{"compound": "Nb2W3Sn", "space_group": "Cmmm", "method": "DFT (PBEsol)", "calculated band-gap energy [eV]": 0.00}